DFT results

GaS, nanosheet, parallel-stacked bilayer, S on top of S | PBE+D3(BJ) | electron affinity χ: 3.79 eV
CdCl2, nanosheet, double layer, interlayer rotation 180°, Cl–Cl eclipsed across the interface | PBEsol+D3 | electron affinity χ: 4.32 eV
Bi2SeTe2, sheet, two layers, parallel, Te over Se | vdW-DF-cx | electron affinity χ: 4.59 eV
InTe, nanosheet, parallel-stacked bilayer, Te on top of Te | PBE+D3(BJ) | electron affinity χ: 3.96 eV
WS2, nanosheet, 180°-twisted bilayer, S-on-W stacking | r2SCAN+rVV10 | electron affinity χ: 3.98 eV
WTe2, nanosheet, parallel-stacked bilayer, Te on top of Te | r2SCAN meta-GGA | electron affinity χ: 3.59 eV
ZrS2, nanosheet, bilayer, one layer rotated by 180°, S over deeper-lying S | DFT (PBE) (remark: doubtful) | electron affinity χ: 5.41 eV
BiSbTe3, nanosheet, bilayer, 0° twist, Te over deeper-lying Te | PBEsol+D3(BJ) (remark: doubtful) | electron affinity χ: 4.33 eV
ScSbTe3, sheet | HSE06 hybrid DFT (remark: doubtful) | electron affinity χ: 3.43 eV
MoTe2, nanosheet, bilayer, 180° twist, Te above a hollow site | HSE06@PBE | electron affinity χ: 3.47 eV
MoSe2, nanosheet, parallel-stacked bilayer, Se on top of Se | DFT-LDA | electron affinity χ: 3.92 eV
ordered InTe0.5Se0.5, nanosheet, bilayer, parallel stacking, Se over Te | PBE+D3(BJ) (remark: doubtful) | electron affinity χ: 4.16 eV